Computed values

PBEsol run on rhombohedral Bi₆AuPd (No. 148) finished: c33 = 77.62 GPa, c44 = 15.98 GPa, Poisson's ratio from the Hill-averaged bulk and shear moduli = 0.412, polycrystalline longitudinal sound velocity = 2.695 km/s, polycrystalline transverse sound velocity = 1.040 km/s, elastic-constant Debye temperature T_D = 116.4 K
r2SCAN run on monoclinic Pb₇SSe₄Te₂ (No. 12), neutral interstitial hydrogen (Hᵢ), 42-atom simulation cell finished: calculated widest gap in the density of states around E_F = 0.736 eV, calculated energy of the lowest unoccupied state relative to the highest occupied state = 0.000 eV
HSE06 run on rhombohedral Al₇La₃Mg₂ (No. 166), indium substitutional on aluminum (In_Al) (7-fold site), site fraction 1/28 finished: D(E) averaged from about 0.4 eV below to about 0.4 eV above E_F = 0.327 states/eV per atom
LDA run on stannite InZn₂CuS₄ (No. 121), (100) slab, 5.4 Å slab (remark: doubtful: it includes the strain energy of another functional's geometry) finished: γ_surf = 1.51 J/m2
PBEsol run on orthorhombic ZnHg₃CdSe₅ (No. 44), (100) slab, 8.5 Å slab finished: γ_surf = 0.25 J/m2
PBEsol run on Sc2Cu2In (P4/mbm), (100) surface, 14.3 Å film finished: γ_surf = 1.64 J/m2
MACE-MPA-0 (machine-learned potential) run on tetragonal Au₂AsPO₈ (No. 81) finished: E_f = -1.09 eV atom⁻¹
HSE06 run on monoclinic Y₆C₂NTe₃ (No. 12), (010) slab, 5.6 Å slab (remark: doubtful: it includes the strain energy of another functional's geometry) finished: γ_surf = 1.37 J/m2
HSE06 run on tetragonal ZnNiAs (No. 129), (001) slab, 5.5 Å slab finished: D(E) averaged from about 0.2 eV below to about 0.2 eV above E_F = 0.635 states/eV per atom
r2SCAN-L run on monoclinic InYBi₂O₆ (No. 7) finished: strong-absorption onset (α = 10 μm⁻¹) = 3.499 eV, reflectance (589 nm) = 18.50 %, real part of the complex refractive index at 589 nm = 2.510, imaginary part of the refractive index at 589 nm = 0.000, real part of the complex refractive index at 193 nm = 2.052, imaginary part of the refractive index at 193 nm = 1.538
HSE12s run on orthorhombic Cu₄ScLa (No. 65), cobalt substitutional on copper (Co_Cu), site fraction 1/16 finished: D(E) averaged from about 0.4 eV below to about 0.4 eV above E_F = 0.545 states/eV per atom
r2SCAN+SOC run on orthorhombic IrNb (No. 51), (100) slab, 6.8 Å slab (remark: doubtful: it includes the strain energy of another functional's geometry) finished: γ_surf = 2.49 J/m2
r2SCAN run on inverse perovskite Sr₃GeO (No. 62), (100) slab, 14.2 Å slab finished: calculated band-gap energy = 0.20 eV
BEEF-vdW run on orthorhombic CrB₄ (No. 58), (001) slab, 4.2 Å slab finished: D(E) averaged from about 0.2 eV below to about 0.2 eV above E_F = 0.430 states/eV per atom, spin polarisation near the Fermi level = -10.33 %, maximum site-projected spin moment = 1.305 μ_B
HISS run on Mg2LaSi2 (P4/mmm), neutral Si vacancy, 40-atom cell finished: D(E) averaged from about 0.4 eV below to about 0.4 eV above E_F = 0.255 states/eV per atom
r2SCAN run on tetragonal Au₄Rh (No. 87) finished: cell volume per atom = 16.7 Å³ per atom